Computed values

Mg4Pd5Zn in No. 123 by DFT-r2SCAN → elastic stiffness constant C11 155 GPa, elastic stiffness constant C12 78.5 GPa, elastic stiffness constant C13 105 GPa, elastic stiffness constant C33 128 GPa, elastic stiffness constant C44 70.6 GPa, elastic stiffness constant C66 51.4 GPa
spinel Cr2HgSe4 by DFT-r2SCAN → elastic stiffness constant C11 95.6 GPa, elastic stiffness constant C12 60.6 GPa, elastic stiffness constant C44 36.5 GPa
S4Sn5Te in No. 12 by r2SCAN+rVV10 → elastic stiffness constant C11 77.9 GPa, elastic stiffness constant C12 46.8 GPa, elastic stiffness constant C13 29.4 GPa, elastic stiffness constant C22 94.4 GPa, elastic stiffness constant C23 23.0 GPa, elastic stiffness constant C33 80.3 GPa
BiSb3Se6 in P21/m by r2SCAN+rVV10 → elastic stiffness constant C11 56.2 GPa, elastic stiffness constant C12 24.6 GPa, elastic stiffness constant C13 24.0 GPa, elastic stiffness constant C22 79.7 GPa, elastic stiffness constant C23 15.2 GPa, elastic stiffness constant C33 31.6 GPa